First-principles data

Crystal & Space group & Case & Theory & Substitution energy E$_{sub}$ [eV] \\
\hline
ordered AgInS$_{0.5}$Se$_{1.5}$ & #5 & point defect $\mathrm{Cl_{S}}$, 1 in 4 & DFT-PBEsol & 0.39 \\
ZnS & #8 & point defect $\mathrm{C_{S}}$ (site 4 of 5), 1 in 20 & DFT-r2SCAN & 6.29 \\
Ga$_{6}$P$_{5}$Sb & #156 & point defect $\mathrm{Si_{Ga}}$ (site 3 of 6), 1 in 18 & PET-OMAD-S (machine-learned potential) & 0.63 \\
NiZnAs & #216 & point defect $\mathrm{Ag_{Ni}}$, 1 in 8 & DFT-PBEsol & 1.13 \\